{"formula": "C1 O2 Ti6", "sg": "Pnnm, No. 58", "xc": "PBEsol", "E_f [eV per atom]": -1.53}